a 5-layer stack of BN in Ab Ca Ac Cb Bc stacking (anion positions in capital letters, lowest atomic plane first) was studied in DFT (LDA) (remark: not checked against measurements), where its a (fixed at the monolayer value) equals 2.489 Å, its potential step (top vacuum minus bottom vacuum) equals -1.0 mV and its 2D polarization P_z (+z upward, normal to the layers) equals -0.009 pC/m.

a 5-layer stack of WS2 in AbA BcB CbC BcB CbC stacking (anion positions in capital letters, lowest atomic plane first) was studied in optB86b-vdW (remark: not checked against measurements), where its a (fixed at the monolayer value) equals 3.168 Å, its E_b per interface equals 25.33 meV/Å^2, its potential step (top vacuum minus bottom vacuum) equals -57.7 mV and its 2D polarization P_z (+z upward, normal to the layers) equals -0.511 pC/m.

Within DFT-r2SCAN, an α-In2Se3-type In2S3 monolayer (biaxial strain: +2%, starting geometry for relaxation: polar, metal coordination: 4 (bottom), 6 (top)) (remark: not checked against measurements) is found to have a lattice constant of 3.966 Å, an out-of-plane distance Δz between the two surface atomic planes of 6.24 Å, a height of the middle anion above the metals' mean of 0.391 Å, a 2D polarization P_z (+z upward, normal to the layers) of -13.94 pC/m, an electric potential of the vacuum above relative to the vacuum below of -1.575 V and a mean in-plane 2D stress (positive if tensile) of 2.20 N/m.

Within r2SCAN+rVV10, a 5-layer stack of WSe2 in AbA BcB CbC BcB CbC stacking (sites lettered from the bottom, anions in capitals) is found to have an a (fixed at the monolayer value) of 3.303 Å.

Within DFT (LDA), monolayer α-In2Se3 (tetrahedral side up) sliding over monolayer α-In2Se3 (tetrahedral side down) from the AbBcA BaCcB to the AbBcA CbAaC configuration (under 2 GPa of vertical compressive stress, atomic planes lettered upward, capitals mark anions) (remark: not checked against measurements; a layer's own planes slip at some shifts, so it may keep its form only by symmetry) is found to have an a (fixed at the monolayer value) of 3.982 Å, an electrostatic potential step change (top − bottom, in vacuum) of -119.6 mV and a magnitude of ΔP_2D/2 on switching (out-of-plane dipole per unit area) of 0.529 pC/m.

an antiparallel HfSe2 bilayer undergoing an interlayer translation from the AbC AcB to the AbC BaC registry (anion positions in capital letters, lowest atomic plane first) was studied in optB86b-vdW (remark: not checked against measurements), where its a (fixed at the monolayer value) equals 3.728 Å, its electrostatic potential step change (top − bottom, in vacuum) equals -158.5 mV, its magnitude of ΔP_2D/2 on switching (out-of-plane dipole per unit area) equals 0.702 pC/m, its monolayer 2D elastic constant C11 equals 73.1 N/m and its monolayer 2D elastic constant C12 equals 13.6 N/m.

a 5-layer stack of MoS2 in AbA CaC AbA BaB AcA stacking (anion positions in capital letters, lowest atomic plane first) was studied in rev-vdW-DF2 (remark: not checked against measurements), where its a (fixed at the monolayer value) equals 3.163 Å, its E_b per interface equals 22.68 meV/Å^2, its potential step (top vacuum minus bottom vacuum) equals -63.1 mV and its 2D polarization P_z (+z upward, normal to the layers) equals -0.559 pC/m.

Within rev-vdW-DF2, an antiparallel bilayer of SnSe2 sliding from AbC AcB to AbC BaC stacking (at +2% biaxial strain, sites lettered from the bottom, anions in capitals) (remark: not checked against measurements) is found to have a lattice parameter fixed to that of the isolated monolayer at the same strain of 3.915 Å, an electrostatic potential step change (top − bottom, in vacuum) of -76.8 mV, a magnitude of ΔP_2D/2 on switching (out-of-plane dipole per unit area) of 0.340 pC/m, a monolayer 2D elastic constant C11 of 52.4 N/m and a monolayer 2D elastic constant C12 of 11.2 N/m.

an antiparallel SnS2 bilayer undergoing an interlayer translation from the AbC AcB to the AbC BaC registry (under 2 GPa of vertical compressive stress, atomic planes lettered upward, capitals mark anions) was studied in r2SCAN+rVV10 (remark: not checked against measurements), where its a (fixed at the monolayer value) equals 3.655 Å, its electrostatic potential step change (top − bottom, in vacuum) equals -46.7 mV, its magnitude of ΔP_2D/2 on switching (out-of-plane dipole per unit area) equals 0.207 pC/m, its activation energy for interlayer sliding equals 34.31 meV per unit cell, its activation energy per unit area for layer sliding equals 2.965 meV/Å^2 and its τ_max for interlayer sliding equals 705 MPa.

a parallel bilayer of WSi2N4 on MoSi2N4 sliding from AbBcBbA BcCaCcB to AbBcBbA CaAbAaC stacking (site letters run upward, cations lowercase and anions uppercase, layers constrained to equal in-plane lattice constants) was studied in DFT (LDA) (remark: not checked against measurements), where its lattice constant equals 2.882 Å, its electrostatic potential step change (top − bottom, in vacuum) equals -275.8 mV, its magnitude of ΔP_2D/2 on switching (out-of-plane dipole per unit area) equals 1.221 pC/m, its sliding barrier (out of AbBcBbA CaAbAaC stacking) equals 9.89 meV per unit cell, its sliding barrier per area (out of AbBcBbA CaAbAaC stacking) equals 1.375 meV/Å² and its sliding barrier (out of AbBcBbA BcCaCcB stacking) equals 9.83 meV per unit cell.

a bilayer of WSSe (S-W-Se from the bottom) on WSSe (Se-W-S from the bottom) sliding from AbA BaB to AbA CbC stacking (anion positions in capital letters, lowest atomic plane first) was studied in optB86b-vdW (remark: not checked against measurements), where its a (fixed at the monolayer value) equals 3.232 Å.

Within optB86b-vdW, a 4 ML MoSe2 film with layer sequence (AbA)(BcB)(CaC)(AcA) (anion positions in capital letters, lowest atomic plane first) (remark: not checked against measurements) is found to have an a (fixed at the monolayer value) of 3.291 Å, an E_b per interface of 25.10 meV/Å^2, a potential step (top vacuum minus bottom vacuum) of -105.2 mV and a 2D polarization P_z (+z upward, normal to the layers) of -0.931 pC/m.

a 3-layer stack of GaSe in AbbA BccB CbbC stacking (anion positions in capital letters, lowest atomic plane first) was studied in DFT (LDA) (remark: not checked against measurements), where its a (fixed at the monolayer value) equals 3.706 Å, its potential step (top vacuum minus bottom vacuum) equals -31.1 mV and its 2D polarization P_z (+z upward, normal to the layers) equals -0.275 pC/m.

a 4-layer stack of H-MoTe2 in AbA CaC AcA CaC stacking (anion positions in capital letters, lowest atomic plane first) was studied in DFT (LDA) (remark: not checked against measurements), where its a (fixed at the monolayer value) equals 3.465 Å, its potential step (top vacuum minus bottom vacuum) equals 69.2 mV and its 2D polarization P_z (+z upward, normal to the layers) equals 0.613 pC/m.

an antiparallel bilayer of SnS2 on HfS2 sliding from AbC AcB to AbC BaC stacking (sites lettered from the bottom, anions in capitals, strained to a common lattice) was studied in optB86b-vdW (remark: not checked against measurements), where its lattice constant equals 3.640 Å, its electrostatic potential step change (top − bottom, in vacuum) equals -65.0 mV and its magnitude of ΔP_2D/2 on switching (out-of-plane dipole per unit area) equals 0.288 pC/m.

a bilayer of α-In2Se3-type Ga2Se3 (fourfold side down) on α-In2Se3-type Ga2Se3 (fourfold side up) sliding from AcBbA BaAcB to AcBbA CbBaC stacking (sites lettered from the bottom, anions in capitals) was studied in rev-vdW-DF2 (remark: not checked against measurements), where its a (fixed at the monolayer value) equals 3.808 Å.

a WSe2–MoSe2–WSe2 trilayer slab with atomic planes in the sequence AbA BcB AbA (site letters run upward, cations lowercase and anions uppercase, layers constrained to equal in-plane lattice constants) was studied in optB86b-vdW (remark: not checked against measurements), where its lattice constant equals 3.295 Å, its E_b per interface equals 24.95 meV/Å^2, its potential step (top vacuum minus bottom vacuum) equals 0.0 mV and its 2D polarization P_z (+z upward, normal to the layers) equals 0.000 pC/m.

Within DFT (LDA), an antiparallel bilayer of HfSe2 on ZrSe2 sliding from AbC AcB to AbC BaC stacking (sites lettered from the bottom, anions in capitals, strained to a common lattice) (remark: not checked against measurements) is found to have a lattice constant of 3.691 Å.

a 3-layer stack of MoSi2N4 in AbBcBbA CaAbAaC AcCbCcA stacking (anion positions in capital letters, lowest atomic plane first) was studied in optB86b-vdW (remark: not checked against measurements), where its a (fixed at the monolayer value) equals 2.903 Å, its E_b per interface equals 28.12 meV/Å^2, its potential step (top vacuum minus bottom vacuum) equals -137.2 mV and its 2D polarization P_z (+z upward, normal to the layers) equals -1.215 pC/m.

Within DFT-PBEsol, a CuInP2S6 monolayer (CuInP2S6-type) (ε_xx = ε_yy = +4%, relaxed from a polar configuration, dipole along +z) (remark: not checked against measurements) is found to have a lattice constant of 6.290 Å, an out-of-plane distance Δz between the two surface atomic planes of 3.32 Å, a 2D polarization P_z (+z upward, normal to the layers) of 4.030 pC/m, an electric potential of the vacuum above relative to the vacuum below of 0.455 V and a mean in-plane 2D stress (positive if tensile) of 2.79 N/m.

Within DFT (LDA), a bilayer of WSSe (S-W-Se from the bottom) on MoSSe (Se-Mo-S from the bottom) sliding from AbA BaB to AbA CbC stacking (site letters run upward, cations lowercase and anions uppercase, layers constrained to equal in-plane lattice constants) (remark: not checked against measurements) is found to have a lattice constant of 3.186 Å, an electrostatic potential step change (top − bottom, in vacuum) of 5.1 mV, a magnitude of ΔP_2D/2 on switching (out-of-plane dipole per unit area) of 0.023 pC/m, a barrier to interlayer sliding (initial stacking AbA BaB) of 25.55 meV per unit cell, an E_barrier/area for interlayer sliding from AbA BaB of 2.906 meV/Å^2 and an E_barrier (sliding from AbA CbC) of 7.77 meV per unit cell.

a WS2–MoS2–WS2 trilayer slab with atomic planes in the sequence AbA BcB AbA (site letters run upward, cations lowercase and anions uppercase, layers constrained to equal in-plane lattice constants) was studied in rev-vdW-DF2 (remark: not checked against measurements), where its lattice constant equals 3.168 Å, its E_b per interface equals 22.64 meV/Å^2, its potential step (top vacuum minus bottom vacuum) equals 0.0 mV and its 2D polarization P_z (+z upward, normal to the layers) equals 0.000 pC/m.

a bilayer of GaSe-type Ga2SSe (Se-Ga-Ga-S from the bottom) on H-MoTe2 sliding from AbA BaaB to AbA CbbC stacking (site letters run upward, cations lowercase and anions uppercase, layers constrained to equal in-plane lattice constants) was studied in r2SCAN+rVV10 (remark: not checked against measurements), where its lattice constant equals 3.600 Å, its biaxial strain of the H-MoTe2 layer equals 1.8 %, its biaxial strain of the GaSe-type Ga2SSe (Se-Ga-Ga-S from the bottom) layer equals -1.76 %, its magnitude of the electrostatic potential step across a lone GaSe-type Ga2SSe layer on this lattice equals 0.215 V, its electrostatic potential step change (top − bottom, in vacuum) equals 13.4 mV and its magnitude of ΔP_2D/2 on switching (out-of-plane dipole per unit area) equals 0.059 pC/m.

an antiparallel bilayer of SnS2 on H-MoTe2 sliding from AbA BaC to AbA CbA stacking (site letters run upward, cations lowercase and anions uppercase, layers constrained to equal in-plane lattice constants) was studied in rev-vdW-DF2 (remark: not checked against measurements), where its lattice constant equals 3.592 Å.

Within rev-vdW-DF2, a bilayer of MoSSe (S-Mo-Se from the bottom) on WSe2 sliding from AbA BaB to AbA CbC stacking (sites lettered from the bottom, anions in capitals, strained to a common lattice) (remark: not checked against measurements) is found to have a lattice constant of 3.263 Å, an electrostatic potential step change (top − bottom, in vacuum) of -20.8 mV and a magnitude of ΔP_2D/2 on switching (out-of-plane dipole per unit area) of 0.092 pC/m.

Within optB86b-vdW, an antiparallel PtSe2 bilayer undergoing an interlayer translation from the AbC AcB to the AbC BaC registry (under 1 GPa of vertical compressive stress, atomic planes lettered upward, capitals mark anions) (remark: not checked against measurements) is found to have an a (fixed at the monolayer value) of 3.710 Å, an electrostatic potential step change (top − bottom, in vacuum) of -195.2 mV, a magnitude of ΔP_2D/2 on switching (out-of-plane dipole per unit area) of 0.864 pC/m, a monolayer 2D elastic constant C11 of 72.1 N/m and a monolayer 2D elastic constant C12 of 20.2 N/m.

Within optB86b-vdW, a parallel bilayer of ZrS2 on H-MoTe2 sliding from AbA BcA to AbA CaB stacking (sites lettered from the bottom, anions in capitals, strained to a common lattice) (remark: not checked against measurements) is found to have a lattice constant of 3.581 Å.